Relaxed structures from a DFT study of the reaction GaEt3 → GaEt2* + Et* (dissociative adsorption) on bare monoclinic HfO2(-111)

They can include metastable forms and reference structures, such as a clean host or a free molecule. Learned potentials proposed many of the starting structures, and made any amorphous part.

A slab (C6GaH15Hf36O72), relaxed in r2SCAN+rVV10 with the first 36 atoms held:
130
Lattice="11.8704 0 0 -4.9449 11.0328 0 0 0 27.5" pbc="T T F"
O 7.925 3.174 6
O 2.319 6.852 6
O -3.286 10.529 6
O 10.59 0.415 6.448
O 4.985 4.093 6.448
O -0.62 7.771 6.448
O 4.385 0.5 6.553
O -1.22 4.177 6.553
O 5.045 7.855 6.553
O 8.164 0.628 6.949
Hf 9.442 2.306 6.904
O 2.559 4.306 6.949
Hf 3.837 5.984 6.904
O -3.046 7.983 6.949
Hf -1.768 9.662 6.904
O 1.771 1.988 7.136
O 8.036 5.665 7.136
O 2.431 9.343 7.136
Hf 3.791 2.556 7.16
Hf -1.815 6.234 7.16
Hf 4.451 9.911 7.16
Hf 6.25 0.095 7.445
Hf 0.579 0.316 7.425
Hf 0.645 3.773 7.445
Hf 6.844 3.994 7.425
Hf 6.91 7.45 7.445
Hf 1.239 7.671 7.425
O 5.826 2.099 7.943
O 0.221 5.776 7.943
O 6.486 9.454 7.943
O -0.571 2.208 8.154
O 5.695 5.886 8.154
O 0.089 9.564 8.154
O 8.513 3.061 8.492
O 2.908 6.738 8.492
O -2.697 10.416 8.492
O 3.737 2.889 9.128
O -1.869 6.571 9.132
O 4.396 10.246 9.131
O 6.637 0.181 9.5
O 1.029 3.859 9.495
O 7.298 7.535 9.499
O 0.225 0.261 9.733
O 6.492 3.94 9.731
O 0.886 7.621 9.735
Hf 5.49 2.025 10.034
Hf -0.124 5.704 10.038
Hf 6.147 9.378 10.032
O 4.215 0.431 10.203
O -1.393 4.107 10.198
O 4.877 7.785 10.201
Hf -0.284 2.241 10.271
Hf 5.982 5.917 10.276
Hf 0.365 9.599 10.284
Hf 8.537 3.536 10.503
Hf 2.935 7.207 10.487
Hf -2.672 10.892 10.498
O 9.646 1.671 10.572
O 4.037 5.351 10.563
O -1.572 9.024 10.571
Hf 8.377 0.09 10.74
Hf 2.766 3.758 10.735
Hf -2.835 7.424 10.752
O 1.764 1.837 11.037
O 8.027 5.511 11.046
O 2.422 9.192 11.045
O 7.223 1.92 11.284
O 1.619 5.597 11.271
O -3.988 9.272 11.281
O 4.519 2.904 11.631
O 5.176 10.239 11.642
O -1.093 6.557 11.652
O -0.256 2.728 12.275
O 6.002 6.38 12.288
O 0.384 10.058 12.299
O 8.812 3.558 12.626
O 3.225 7.25 12.607
O -2.374 10.928 12.624
O 2.426 3.686 12.82
O -3.183 7.346 12.842
O 3.087 11.031 12.827
Hf 1.404 1.789 13.34
Hf 2.001 5.682 13.327
Hf 2.111 9.102 13.262
Hf -3.604 9.355 13.325
Hf 7.61 1.995 13.354
Hf 7.677 5.449 13.357
O 0.222 0.11 13.615
Hf 4.462 3.225 13.6
Hf -1.137 6.893 13.642
O 0.881 7.474 13.581
Hf 5.128 10.577 13.614
O 6.485 3.773 13.672
O 5.665 1.449 13.76
O 0.099 5.146 13.828
O 6.36 8.826 13.845
Hf -1.189 3.468 13.868
Hf 5.082 7.14 13.88
Hf -0.565 10.841 13.884
O 9.508 1.585 14.192
O 3.869 5.283 14.216
O -1.732 8.957 14.189
O 3.261 1.701 14.3
O -2.335 5.341 14.325
O 3.926 9.025 14.305
O 1.053 9.95 14.749
O 0.33 2.603 14.77
O 6.598 6.274 14.78
H 7 1.514 15.789
H -0.73 7.681 15.896
H 1.909 7.496 16.252
H 4.333 0.698 16.376
H -1.445 10.162 16.396
H -0.116 6.1 16.496
H 3.532 10.559 16.571
C -0.19 7.172 16.713
Ga 1.103 9.839 16.746
C 7.426 1.41 16.801
H 8.341 2.01 16.847
C -0.677 10.765 16.908
C 1.155 7.853 16.97
C 2.694 10.971 17.149
H 6.688 1.879 17.457
H -0.864 7.278 17.566
H 1.532 7.557 17.954
H 2.989 10.884 18.199
C 3.78 0.029 18.33
H 2.827 0.566 18.355
H 4.51 0.635 18.874
H -1.296 10.136 18.897

A slab (C6GaH15Hf36O72), relaxed in r2SCAN+rVV10 with the first 36 atoms held:
130
Lattice="11.8704 0 0 -4.9449 11.0328 0 0 0 27.5" pbc="T T F"
O 7.925 3.174 6
O 2.319 6.852 6
O -3.286 10.529 6
O 10.59 0.415 6.448
O 4.985 4.093 6.448
O -0.62 7.771 6.448
O 4.385 0.5 6.553
O -1.22 4.177 6.553
O 5.045 7.855 6.553
O 8.164 0.628 6.949
Hf 9.442 2.306 6.904
O 2.559 4.306 6.949
Hf 3.837 5.984 6.904
O -3.046 7.983 6.949
Hf -1.768 9.662 6.904
O 1.771 1.988 7.136
O 8.036 5.665 7.136
O 2.431 9.343 7.136
Hf 3.791 2.556 7.16
Hf -1.815 6.234 7.16
Hf 4.451 9.911 7.16
Hf 6.25 0.095 7.445
Hf 0.579 0.316 7.425
Hf 0.645 3.773 7.445
Hf 6.844 3.994 7.425
Hf 6.91 7.45 7.445
Hf 1.239 7.671 7.425
O 5.826 2.099 7.943
O 0.221 5.776 7.943
O 6.486 9.454 7.943
O -0.571 2.208 8.154
O 5.695 5.886 8.154
O 0.089 9.564 8.154
O 8.513 3.061 8.492
O 2.908 6.738 8.492
O -2.697 10.416 8.492
O 3.737 2.893 9.13
O -1.867 6.575 9.126
O 4.399 10.251 9.13
O 6.638 0.183 9.499
O 1.034 3.859 9.496
O 7.296 7.538 9.497
O 0.227 0.264 9.733
O 6.49 3.939 9.732
O 0.886 7.622 9.738
Hf 5.487 2.025 10.032
Hf -0.119 5.703 10.035
Hf 6.146 9.379 10.031
O 4.212 0.432 10.19
O -1.392 4.106 10.183
O 4.875 7.785 10.195
Hf -0.284 2.244 10.272
Hf 5.981 5.918 10.274
Hf 0.366 9.603 10.29
Hf 8.539 3.54 10.501
Hf 2.934 7.203 10.49
Hf -2.67 10.896 10.499
O 9.647 1.672 10.576
O 4.04 5.349 10.57
O -1.567 9.027 10.586
Hf 8.377 0.091 10.735
Hf 2.766 3.76 10.742
Hf -2.837 7.427 10.74
O 1.763 1.838 11.044
O 8.026 5.513 11.035
O 2.429 9.192 11.037
O 7.22 1.919 11.285
O 1.621 5.598 11.277
O -3.986 9.28 11.279
O 4.518 2.889 11.641
O -1.115 6.535 11.632
O 5.177 10.239 11.642
O -0.255 2.744 12.275
O 6.011 6.397 12.281
O 0.409 10.109 12.296
O 8.823 3.564 12.618
O 3.236 7.256 12.618
O -2.364 10.932 12.633
O 8.039 0.001 12.824
O 2.424 3.7 12.825
O -3.19 7.35 12.827
Hf 2.117 9.106 13.244
Hf 1.406 1.8 13.338
Hf 7.609 1.996 13.343
Hf 7.686 5.454 13.346
Hf 2.002 5.69 13.345
Hf -3.596 9.356 13.321
O 0.858 7.491 13.454
O 0.227 0.118 13.61
Hf 4.472 3.238 13.607
O 6.491 3.78 13.638
Hf -1.139 6.907 13.608
Hf 5.134 10.582 13.612
O 0.101 5.165 13.847
O 6.368 8.834 13.848
O 5.697 1.454 13.865
Hf -1.189 3.484 13.87
Hf 5.093 7.145 13.876
Hf -0.565 10.844 13.905
O 9.496 1.6 14.202
O 3.897 5.274 14.203
O -1.713 8.934 14.158
O 3.267 1.718 14.289
O -2.335 5.35 14.318
O 3.932 9.038 14.308
O 0.33 2.608 14.77
O 6.607 6.273 14.775
O 1.045 9.892 14.755
H 2.222 7.209 15.637
H 3.209 0.079 15.91
H -0.447 7.237 15.926
H 7.708 0.53 15.973
H 1.466 5.703 16.241
C 1.62 6.772 16.448
Ga 0.53 9.536 16.611
C 0.318 7.54 16.665
H -2.523 8.812 16.688
C -1.235 10.575 16.736
H 6.505 1.39 16.929
C 7.349 0.695 16.995
H 2.262 6.828 17.329
H 3.923 0.37 17.423
C -2.29 9.648 17.353
H 8.151 1.205 17.539
H -0.127 7.226 17.615
H -3.226 10.169 17.581
C 1.994 10.4 17.631
H 2.859 9.73 17.681
H -1.93 9.212 18.288
H 1.673 10.564 18.665

A slab (C6GaH15Hf36O72), relaxed in r2SCAN+rVV10 with the first 36 atoms held:
130
Lattice="11.8704 0 0 -4.9449 11.0328 0 0 0 27.5" pbc="T T F"
O 7.925 3.174 6
O 2.319 6.852 6
O -3.286 10.529 6
O 10.59 0.415 6.448
O 4.985 4.093 6.448
O -0.62 7.771 6.448
O 4.385 0.5 6.553
O -1.22 4.177 6.553
O 5.045 7.855 6.553
O 8.164 0.628 6.949
Hf 9.442 2.306 6.904
O 2.559 4.306 6.949
Hf 3.837 5.984 6.904
O -3.046 7.983 6.949
Hf -1.768 9.662 6.904
O 1.771 1.988 7.136
O 8.036 5.665 7.136
O 2.431 9.343 7.136
Hf 3.791 2.556 7.16
Hf -1.815 6.234 7.16
Hf 4.451 9.911 7.16
Hf 6.25 0.095 7.445
Hf 0.579 0.316 7.425
Hf 0.645 3.773 7.445
Hf 6.844 3.994 7.425
Hf 6.91 7.45 7.445
Hf 1.239 7.671 7.425
O 5.826 2.099 7.943
O 0.221 5.776 7.943
O 6.486 9.454 7.943
O -0.571 2.208 8.154
O 5.695 5.886 8.154
O 0.089 9.564 8.154
O 8.513 3.061 8.492
O 2.908 6.738 8.492
O -2.697 10.416 8.492
O 3.738 2.898 9.131
O -1.867 6.579 9.126
O 4.399 10.25 9.13
O 6.639 0.183 9.498
O 1.034 3.859 9.497
O 7.296 7.539 9.497
O 0.227 0.265 9.733
O 6.49 3.94 9.733
O 0.886 7.621 9.737
Hf 5.486 2.026 10.032
Hf -0.118 5.703 10.036
Hf 6.146 9.379 10.033
O 4.21 0.433 10.18
O -1.391 4.106 10.182
O 4.873 7.786 10.194
Hf -0.284 2.245 10.272
Hf 5.982 5.919 10.274
Hf 0.366 9.603 10.283
Hf 8.54 3.542 10.5
Hf 2.934 7.202 10.492
Hf -2.671 10.899 10.498
O 9.646 1.672 10.575
O 4.043 5.348 10.577
O -1.564 9.029 10.592
Hf 8.379 0.091 10.734
Hf 2.765 3.76 10.746
Hf -2.836 7.429 10.74
O 1.763 1.841 11.044
O 8.028 5.515 11.037
O 2.427 9.19 11.038
O 7.22 1.919 11.28
O 1.623 5.596 11.278
O -3.987 9.281 11.28
O 4.516 2.88 11.646
O -1.119 6.534 11.63
O 5.177 10.239 11.644
O -0.259 2.738 12.276
O 6.019 6.413 12.278
O 0.419 10.14 12.285
O 8.83 3.565 12.615
O 3.238 7.254 12.621
O -2.367 10.936 12.625
O 8.04 0.003 12.821
O 2.423 3.7 12.831
O -3.181 7.359 12.833
Hf 2.12 9.11 13.243
Hf 1.406 1.802 13.34
Hf 7.611 1.999 13.335
Hf 7.689 5.459 13.343
Hf -3.596 9.364 13.323
Hf 2.004 5.693 13.352
O 0.852 7.498 13.421
O 0.224 0.123 13.612
Hf 4.475 3.238 13.612
O 6.491 3.787 13.612
Hf -1.138 6.913 13.607
Hf 5.131 10.584 13.616
O 0.095 5.167 13.825
O 5.712 1.463 13.901
Hf -1.19 3.489 13.869
Hf 5.098 7.148 13.874
O 6.369 8.839 13.854
Hf -0.558 10.844 13.886
O 9.478 1.601 14.219
O 3.912 5.267 14.193
O -1.707 8.959 14.164
O 3.27 1.704 14.291
O -2.334 5.353 14.317
O 3.932 9.038 14.303
O 0.331 2.617 14.77
O 6.611 6.273 14.772
O 1.032 9.88 14.753
H 2.23 7.094 15.528
H -0.45 7.105 15.886
H 3.523 0.156 16.089
H 1.478 5.567 16.109
C 1.634 6.633 16.335
C 0.345 7.405 16.596
H -2.56 8.915 16.574
Ga 0.6 9.408 16.621
C -1.089 10.499 16.889
H 2.298 6.668 17.202
H 3.085 9.486 17.158
C -2.297 9.665 17.325
H 7.316 0.031 17.402
H -3.186 10.275 17.518
H -0.072 7.08 17.555
C 2.22 9.996 17.598
H 4.11 0.185 17.677
H -2.079 9.117 18.245
C 2.162 9.738 19.104
H 2.03 8.675 19.325
H 3.068 10.062 19.625
H 1.322 10.263 19.569

A slab (C6GaH15Hf36O72), relaxed in r2SCAN+rVV10 with the first 36 atoms held:
130
Lattice="11.8704 0 0 -4.9449 11.0328 0 0 0 27.5" pbc="T T F"
O 7.924 3.174 6
O 2.319 6.852 6
O -3.286 10.529 6
O 10.59 0.416 6.448
O 4.985 4.093 6.448
O -0.62 7.771 6.448
O 4.385 0.5 6.553
O -1.22 4.177 6.553
O 5.045 7.855 6.553
O 8.164 0.628 6.949
Hf 9.442 2.306 6.904
O 2.559 4.306 6.949
Hf 3.837 5.984 6.904
O -3.046 7.983 6.949
Hf -1.768 9.662 6.904
O 1.771 1.988 7.136
O 8.036 5.665 7.136
O 2.431 9.343 7.136
Hf 3.79 2.556 7.16
Hf -1.815 6.234 7.16
Hf 4.451 9.911 7.16
Hf 6.25 0.095 7.445
Hf 0.579 0.316 7.425
Hf 0.645 3.773 7.445
Hf 6.844 3.994 7.425
Hf 6.91 7.45 7.445
Hf 1.239 7.671 7.425
O 5.826 2.098 7.943
O 0.221 5.776 7.943
O 6.486 9.454 7.943
O -0.571 2.208 8.154
O 5.695 5.886 8.154
O 0.09 9.564 8.154
O 8.513 3.06 8.492
O 2.908 6.738 8.492
O -2.697 10.416 8.492
O 3.738 2.896 9.131
O -1.867 6.577 9.126
O 4.399 10.251 9.131
O 6.639 0.183 9.499
O 1.034 3.859 9.496
O 7.296 7.539 9.497
O 0.227 0.264 9.733
O 6.491 3.94 9.733
O 0.886 7.621 9.738
Hf 5.487 2.025 10.033
Hf -0.118 5.702 10.036
Hf 6.146 9.379 10.032
O 4.211 0.432 10.185
O -1.392 4.106 10.182
O 4.874 7.786 10.195
Hf -0.284 2.244 10.271
Hf 5.982 5.919 10.274
Hf 0.367 9.603 10.286
Hf 8.54 3.541 10.501
Hf 2.934 7.203 10.491
Hf -2.67 10.897 10.498
O 9.647 1.672 10.577
O 4.042 5.349 10.574
O -1.565 9.028 10.589
Hf 8.378 0.092 10.736
Hf 2.766 3.76 10.743
Hf -2.837 7.428 10.74
O 1.763 1.839 11.044
O 8.027 5.514 11.037
O 2.429 9.191 11.038
O 7.22 1.919 11.285
O 1.622 5.597 11.277
O -3.986 9.28 11.279
O 4.518 2.885 11.643
O -1.117 6.534 11.631
O 5.177 10.238 11.643
O -0.255 2.744 12.273
O 6.014 6.404 12.281
O 0.414 10.123 12.289
O 8.824 3.566 12.618
O 3.237 7.256 12.62
O -2.366 10.934 12.628
O 8.039 0.002 12.825
O 2.425 3.7 12.827
O -3.186 7.354 12.83
Hf 2.12 9.107 13.244
Hf 1.407 1.8 13.336
Hf 7.611 1.997 13.342
Hf 7.688 5.456 13.344
Hf 2.003 5.691 13.348
Hf -3.597 9.36 13.322
O 0.855 7.494 13.438
O 0.226 0.12 13.61
Hf 4.473 3.237 13.609
O 6.491 3.782 13.629
Hf -1.139 6.91 13.608
Hf 5.133 10.584 13.614
O 0.099 5.167 13.839
O 5.703 1.456 13.876
Hf -1.187 3.485 13.868
Hf 5.096 7.146 13.876
O 6.369 8.836 13.852
Hf -0.561 10.844 13.892
O 9.497 1.602 14.201
O 3.904 5.27 14.198
O -1.711 8.946 14.162
O 3.268 1.71 14.29
O -2.334 5.352 14.317
O 3.931 9.04 14.309
O 0.334 2.614 14.768
O 6.61 6.274 14.774
O 1.033 9.881 14.754
H 2.226 7.149 15.584
H -0.446 7.174 15.915
H 3.355 0.127 16.011
H 7.723 0.481 15.97
H 1.473 5.636 16.183
C 1.63 6.703 16.397
C 0.336 7.475 16.639
H -2.544 8.845 16.615
Ga 0.56 9.473 16.62
C -1.172 10.531 16.819
C 7.431 0.584 17.021
H 6.593 1.288 17.051
H 2.286 6.75 17.269
C -2.305 9.635 17.331
H 8.27 1.052 17.544
H 2.957 9.573 17.542
H -3.224 10.193 17.538
H 4.007 0.264 17.569
H -0.094 7.157 17.594
C 2.1 10.253 17.596
H -2.018 9.136 18.26
H 1.854 10.35 18.659

A slab (C6GaH15Hf36O72), relaxed in r2SCAN+rVV10 with the first 36 atoms held:
130
Lattice="11.8704 0 0 -4.9449 11.0328 0 0 0 27.5" pbc="T T F"
O 7.925 3.174 6
O 2.319 6.852 6
O -3.286 10.529 6
O 10.59 0.415 6.448
O 4.985 4.093 6.448
O -0.62 7.771 6.448
O 4.385 0.5 6.553
O -1.22 4.177 6.553
O 5.045 7.855 6.553
O 8.164 0.628 6.949
Hf 9.442 2.306 6.904
O 2.559 4.306 6.949
Hf 3.837 5.984 6.904
O -3.046 7.983 6.949
Hf -1.768 9.662 6.904
O 1.771 1.988 7.136
O 8.036 5.665 7.136
O 2.431 9.343 7.136
Hf 3.791 2.556 7.16
Hf -1.815 6.234 7.16
Hf 4.451 9.911 7.16
Hf 6.25 0.095 7.445
Hf 0.579 0.316 7.425
Hf 0.645 3.773 7.445
Hf 6.844 3.994 7.425
Hf 6.91 7.45 7.445
Hf 1.239 7.671 7.425
O 5.826 2.099 7.943
O 0.221 5.776 7.943
O 6.486 9.454 7.943
O -0.571 2.208 8.154
O 5.695 5.886 8.154
O 0.089 9.564 8.154
O 8.513 3.061 8.492
O 2.908 6.738 8.492
O -2.697 10.416 8.492
O 3.732 2.879 9.131
O -1.874 6.566 9.129
O 4.408 10.254 9.125
O 6.628 0.188 9.499
O 1.035 3.858 9.499
O 7.299 7.539 9.501
O 0.228 0.259 9.741
O 6.488 3.939 9.726
O 0.881 7.618 9.737
Hf 5.485 2.023 10.03
Hf -0.122 5.706 10.03
Hf 6.151 9.379 10.039
O 4.215 0.426 10.242
O -1.391 4.106 10.184
O 4.881 7.78 10.189
Hf -0.28 2.241 10.272
Hf 5.981 5.914 10.273
Hf 0.356 9.603 10.307
Hf 8.542 3.541 10.497
Hf 2.941 7.204 10.474
Hf -2.673 10.878 10.521
O 9.653 1.672 10.581
O 4.036 5.347 10.566
O -1.586 9.021 10.558
Hf 8.381 0.092 10.72
Hf 2.766 3.755 10.74
Hf -2.845 7.432 10.746
O 8.02 5.507 11.037
O 2.44 9.195 10.988
O 1.77 1.827 11.051
O 7.221 1.922 11.273
O 1.622 5.611 11.274
O -3.99 9.28 11.304
O 4.527 2.9 11.634
O -1.106 6.55 11.634
O 5.155 10.213 11.642
O -0.246 2.754 12.268
O 5.991 6.371 12.29
O 0.378 9.948 12.328
O 8.824 3.567 12.615
O 3.238 7.293 12.613
O -2.378 10.919 12.699
O 2.422 3.699 12.811
O -3.229 7.335 12.82
O 3.092 11.023 12.801
Hf 2.053 9.091 13.159
Hf 1.408 1.783 13.327
Hf 7.597 1.99 13.322
Hf 7.695 5.442 13.333
Hf 2.003 5.687 13.327
Hf -3.598 9.344 13.368
O 0.179 0.119 13.534
Hf 4.473 3.244 13.598
O 6.493 3.782 13.627
Hf -1.142 6.893 13.604
O 0.885 7.458 13.597
Hf 5.119 10.599 13.612
O 5.703 1.468 13.891
Hf -1.182 3.476 13.864
O 0.118 5.136 13.858
Hf 5.099 7.12 13.89
O 6.307 8.836 13.856
O -1.692 8.839 14.112
Hf -0.594 10.886 14.073
O 9.471 1.598 14.195
O 3.876 5.286 14.211
O 3.265 1.758 14.274
O -2.332 5.344 14.322
O 3.843 9.075 14.457
O 0.312 2.568 14.769
O 6.607 6.261 14.778
O 1.228 9.962 14.798
H -3.297 9.81 15.829
H 1.612 0.552 16.022
H 2.554 6.952 15.993
H 0.077 7.739 16.113
Ga 2.572 9.487 16.071
H 5.487 10.802 16.088
C -1.325 10.704 16.204
H 8.158 0.905 16.426
C -2.843 10.67 16.368
C 2.163 7.667 16.733
H -0.887 9.816 16.669
H 4.008 0.543 16.752
C 3.457 11.009 16.949
C 0.673 7.409 16.97
C 4.973 10.847 17.061
H 0.46 6.353 17.158
H -3.179 10.515 17.401
H 10.391 0.653 17.577
H 2.731 7.458 17.645
H 5.253 9.928 17.583
H 0.304 7.975 17.828
H 7.977 0.074 17.953

A slab (C6GaH15Hf36O72), relaxed in r2SCAN+rVV10 with the first 36 atoms held:
130
Lattice="11.8704 0 0 -4.9449 11.0328 0 0 0 27.5" pbc="T T F"
O 7.925 3.174 6
O 2.319 6.852 6
O -3.286 10.529 6
O 10.59 0.415 6.448
O 4.985 4.093 6.448
O -0.62 7.771 6.448
O 4.385 0.5 6.553
O -1.22 4.177 6.553
O 5.045 7.855 6.553
O 8.164 0.628 6.949
Hf 9.442 2.306 6.904
O 2.559 4.306 6.949
Hf 3.837 5.984 6.904
O -3.046 7.983 6.949
Hf -1.768 9.662 6.904
O 1.771 1.988 7.136
O 8.036 5.665 7.136
O 2.431 9.343 7.136
Hf 3.791 2.556 7.16
Hf -1.815 6.234 7.16
Hf 4.451 9.911 7.16
Hf 6.25 0.095 7.445
Hf 0.579 0.316 7.425
Hf 0.645 3.773 7.445
Hf 6.844 3.994 7.425
Hf 6.91 7.45 7.445
Hf 1.239 7.671 7.425
O 5.826 2.099 7.943
O 0.221 5.776 7.943
O 6.486 9.454 7.943
O -0.571 2.208 8.154
O 5.695 5.886 8.154
O 0.089 9.564 8.154
O 8.513 3.061 8.492
O 2.908 6.738 8.492
O -2.697 10.416 8.492
O 3.733 2.88 9.131
O -1.872 6.569 9.126
O 4.408 10.255 9.126
O 6.63 0.188 9.5
O 1.037 3.859 9.498
O 7.297 7.54 9.499
O 0.229 0.26 9.741
O 6.488 3.938 9.726
O 0.882 7.618 9.739
Hf 5.485 2.023 10.03
Hf -0.12 5.705 10.028
Hf 6.151 9.379 10.038
O 4.215 0.426 10.239
O -1.391 4.105 10.178
O 4.88 7.78 10.189
Hf -0.279 2.241 10.271
Hf 5.98 5.914 10.272
Hf 0.358 9.604 10.311
Hf 8.543 3.543 10.495
Hf 2.94 7.203 10.477
Hf -2.672 10.879 10.52
O 9.654 1.672 10.583
O 4.037 5.348 10.567
O -1.584 9.022 10.563
Hf 8.382 0.091 10.722
Hf 2.766 3.756 10.743
Hf -2.847 7.434 10.74
O 8.019 5.509 11.03
O 2.442 9.195 10.991
O 1.772 1.827 11.051
O 7.221 1.92 11.274
O 1.623 5.611 11.277
O -3.99 9.282 11.301
O 4.527 2.898 11.636
O -1.114 6.544 11.624
O 5.155 10.212 11.644
O -0.239 2.763 12.263
O 5.994 6.375 12.289
O 0.385 9.961 12.331
O 8.822 3.575 12.609
O 3.242 7.294 12.621
O -2.376 10.92 12.698
O 2.424 3.702 12.816
O -3.231 7.336 12.813
O 3.094 11.022 12.807
Hf 2.057 9.09 13.166
Hf 1.41 1.786 13.327
Hf 7.6 1.993 13.318
Hf 7.697 5.442 13.328
Hf 2.002 5.69 13.335
Hf -3.597 9.345 13.364
O 0.18 0.122 13.53
Hf 4.476 3.243 13.6
O 6.495 3.782 13.623
Hf -1.147 6.895 13.588
O 0.872 7.465 13.556
Hf 5.121 10.601 13.614
O 5.709 1.467 13.898
Hf -1.18 3.479 13.857
O 0.116 5.143 13.855
Hf 5.105 7.119 13.891
O 6.306 8.839 13.857
O -1.693 8.838 14.105
Hf -0.591 10.887 14.072
O 9.488 1.609 14.164
O 3.89 5.283 14.205
O 3.267 1.755 14.278
O -2.332 5.347 14.317
O 3.837 9.073 14.477
O 0.313 2.573 14.766
O 6.612 6.26 14.777
O 1.232 9.954 14.807
H -3.294 9.814 15.819
H 2.271 6.363 15.869
H 5.563 10.92 16.022
H 1.646 0.55 16.053
Ga 2.616 9.648 16.079
H 0.683 7.091 16.184
C -1.306 10.667 16.205
H 8.248 1.118 16.278
C -2.823 10.652 16.377
C 1.642 6.835 16.639
H -0.876 9.756 16.636
C 8.461 0.201 16.832
H 4.045 0.481 16.78
C 9.972 0.01 16.978
C 2.332 8.064 17.221
H 10.463 0.868 17.444
H 1.464 6.057 17.386
H -3.159 10.477 17.408
H 3.304 7.785 17.642
H 5.271 10.153 17.564
H 8.028 0.343 17.828
H 1.746 8.435 18.07

A slab (C6GaH15Hf36O72), relaxed in r2SCAN+rVV10 with the first 36 atoms held:
130
Lattice="11.8704 0 0 -4.9449 11.0328 0 0 0 27.5" pbc="T T F"
O 7.925 3.174 6
O 2.319 6.852 6
O -3.286 10.529 6
O 10.59 0.415 6.448
O 4.985 4.093 6.448
O -0.62 7.771 6.448
O 4.385 0.5 6.553
O -1.22 4.177 6.553
O 5.045 7.855 6.553
O 8.164 0.628 6.949
Hf 9.442 2.306 6.904
O 2.559 4.306 6.949
Hf 3.837 5.984 6.904
O -3.046 7.983 6.949
Hf -1.768 9.662 6.904
O 1.771 1.988 7.136
O 8.036 5.665 7.136
O 2.431 9.343 7.136
Hf 3.791 2.556 7.16
Hf -1.815 6.234 7.16
Hf 4.451 9.911 7.16
Hf 6.25 0.095 7.445
Hf 0.579 0.316 7.425
Hf 0.645 3.773 7.445
Hf 6.844 3.994 7.425
Hf 6.91 7.45 7.445
Hf 1.239 7.671 7.425
O 5.826 2.099 7.943
O 0.221 5.776 7.943
O 6.486 9.454 7.943
O -0.571 2.208 8.154
O 5.695 5.886 8.154
O 0.089 9.564 8.154
O 8.513 3.061 8.492
O 2.908 6.738 8.492
O -2.697 10.416 8.492
O 3.732 2.878 9.131
O -1.874 6.563 9.129
O 4.407 10.251 9.124
O 6.627 0.188 9.499
O 1.035 3.859 9.499
O 7.298 7.538 9.501
O 0.228 0.259 9.74
O 6.488 3.939 9.726
O 0.881 7.617 9.736
Hf 5.484 2.023 10.03
Hf -0.121 5.705 10.029
Hf 6.152 9.378 10.035
O 4.216 0.425 10.245
O -1.39 4.105 10.188
O 4.882 7.779 10.193
Hf -0.28 2.24 10.272
Hf 5.98 5.914 10.277
Hf 0.356 9.6 10.307
Hf 8.541 3.54 10.497
Hf 2.941 7.204 10.476
Hf -2.672 10.878 10.521
O 9.652 1.672 10.577
O 4.035 5.348 10.567
O -1.588 9.02 10.554
Hf 8.378 0.093 10.715
Hf 2.766 3.754 10.742
Hf -2.846 7.432 10.744
O 8.018 5.506 11.038
O 2.441 9.193 10.987
O 1.77 1.826 11.05
O 7.22 1.925 11.273
O 1.624 5.613 11.277
O -3.992 9.279 11.302
O 4.527 2.901 11.635
O -1.102 6.555 11.631
O 5.157 10.218 11.635
O -0.247 2.746 12.269
O 5.983 6.361 12.3
O 0.374 9.932 12.328
O 8.823 3.562 12.618
O 3.238 7.297 12.625
O -2.379 10.916 12.696
O 2.424 3.696 12.813
O -3.232 7.331 12.815
O 3.085 11.026 12.79
Hf 2.054 9.088 13.166
Hf 1.41 1.78 13.329
Hf 7.598 1.986 13.325
Hf 7.696 5.437 13.332
Hf 2.005 5.685 13.33
Hf -3.6 9.34 13.366
O 0.185 0.115 13.544
Hf 4.472 3.239 13.601
O 6.493 3.777 13.636
Hf -1.142 6.891 13.598
O 0.886 7.451 13.627
Hf 5.12 10.604 13.595
O 5.7 1.462 13.881
Hf -1.18 3.472 13.865
O 0.117 5.131 13.85
Hf 5.102 7.114 13.91
O 6.303 8.834 13.859
O -1.699 8.835 14.109
Hf -0.595 10.879 14.07
O 9.48 1.586 14.19
O 3.872 5.284 14.219
O 3.264 1.753 14.28
O -2.33 5.345 14.318
O 3.843 9.122 14.459
O 0.315 2.568 14.768
O 6.618 6.258 14.782
O 1.215 9.955 14.79
H -3.275 9.812 15.841
H 1.661 0.549 16.064
H 2.013 7.156 16.108
Ga 2.587 9.62 16.071
C -1.289 10.672 16.208
H 7.689 1.101 16.363
C -2.805 10.654 16.392
H 4.597 7.338 16.496
H -0.852 9.766 16.642
H 4.065 0.493 16.77
C 8.109 0.261 16.927
H 9.196 0.381 16.879
C 2.473 7.815 16.855
C 3.836 7.274 17.288
H -3.13 10.486 17.426
H 3.801 6.224 17.586
H 1.786 7.815 17.706
H 4.247 7.846 18.123
H 6.541 0.239 18.446
C 7.629 0.316 18.381
H 7.919 1.249 18.872
H 3.1 10.528 18.971
